Calculated properties

- magnesium indium antimonide Mg2In5Sb7 (Imm2, No. 44): r2SCAN+rVV10 formation energy -0.16 eV per atom